First-principles data

* FeCo2Ge2 (Pmma), Rh substituting for Co (11-fold site), 1 in 12: DFT-r2SCAN substitutional energy -0.47 eV
* CdPtRh2O6 (Cmmm): DFT-HSE06 N(E) within ~0.4 eV of EF 0.380 states/eV per atom
* CrMo2C2 (C2/m): HSE12 net magnetic moment μ 0.42 μB/atom
* Zn2InPN4 (Pmn21), Fe substituting for Zn, 1 in 8: DFT-PBEsol net magnetic moment of the simulation cell (spin only) 4.031 Bohr magnetons, maximum spin magnetic moment on a single atom 3.118 Bohr magnetons
* BaCa2Au2 (Cmc2_1): PET-MAD-S 1.6 (machine-learned potential) B0 35 GPa
* NbMoAg2Al4 (Pmm2), substitutional Cu impurity at the Ag site (next to 2 Ag, 6 Al, 2 Mo and 2 Nb), 1 of 8 replaced: DFT-r2SCAN N(E) within ~0.4 eV of EF 0.622 states/eV per atom
* (100)-oriented AlBP2 surface (Pmn2_1), t_film = 8.6 Å: r2SCAN+D3(BJ) E_surf 0.85 J/m2
* IrSn2Pb2 (Pnc2): DFT-PBEsol N(E) within ~0.4 eV of EF 0.424 states/eV per atom, ΔE_mix vs. P4/nbm IrSn4 and P4/nbm IrPb4 13.82 meV per atom
* SrMg2Ti2O7 (Imm2), neutral O vacancy (next to 2 Ti), 24-atom cell, from the pure elements: DFT-r2SCAN energy of formation 6.39 eV
* (100)-oriented EuIn4 surface (C2/m), t_film = 11.1 Å: DFT-HSE06 (remark: doubtful: it includes the strain energy of another functional's geometry) E_surf 0.62 J/m2
* (11-20)-oriented Pt2PdNi3 surface (P3m1), t_film = 6.7 Å: WC computed E_gap 0.00 eV
* Zr2WVC4 (R3m): DFT-HSE06 computed E_gap 0.00 eV
* WMoCr (P3m1): HSEsol+SOC computed E_gap 0.00 eV
* (11-20)-oriented NiCu3 surface (R-3m), t_film = 3.7 Å: DFT-r2SCAN (remark: doubtful) N(E) within ~0.2 eV of EF 0.452 states/eV per atom, electron spin polarization in an energy window around EF -47.34 %
* Hf2Zr2NbS10 (P-3m1), neutral Hf vacancy, 45-atom cell: HSE06+D3(BJ) (remark: doubtful: the cells may differ in a second way, such as a distortion that only some of them made, so their differences needn't come from the stated change) N(E) within ~0.4 eV of EF 0.051 states/eV per atom
* BaZn5 (Cmcm), substitutional Ga impurity at the Zn site (site 2 of 3), 1 of 20 replaced: HISS N(E) within ~0.4 eV of EF 0.292 states/eV per atom